{"formula": "Cs4AuIBr2", "sg": "#10", "xc": "r²SCAN+rVV10", "formation energy relative to the convex hull [meV atom⁻¹]": 66, "cohesion energy [eV/atom]": 2.91, "ρ [g/cc]": 4.28, "heat of formation with spin-orbit effects included [eV/atom]": -1.474}
{"formula": "Na8SnP4", "sg": "#227", "xc": "r²SCAN", "electron effective mass [m_0]": 0.22}
{"formula": "KCmGeS4", "sg": "#4", "xc": "r²SCAN+rVV10", "centroid of the occupied Ge 4s PDOS (E_VBM = 0) [eV]": -9.80, "number of electrons in occupied 4p states per Ge atom": 2.2, "number of electrons in occupied 3p states per S atom": 4.7, "centroid of the occupied S 3p PDOS (E_VBM = 0) [eV]": -1.83}
{"formula": "HfZrZn2Ga", "sg": "Amm2", "xc": "r²SCAN", "DOS at the Fermi level (SOC included) [per eV per atom]": 0.40}